A surface Zn atom (bonded to 3 F and O, and to F of the adsorbate; 1.2 Å below the adsorbate-free surface's top heavy atom) beside reacted NF3 (split into NO (with O from the slab, with no bond to the surface) and 3 × F (on Zn)) on fluorinated wurtzite ZnO(10-10) (F coverage 11.9 nm⁻²) (adsorbed at an areal density of 0.75/nm²) was studied in r2SCAN on r2SCAN+rVV10 geometries (remark: the surface is metastable, as it has a lower form; other products may be lower), where its ground-state Bader charge of Zn equals 1.48 e and its final-state partial charge on Zn from Bader analysis, including the charge of the core hole equals 2.10 e.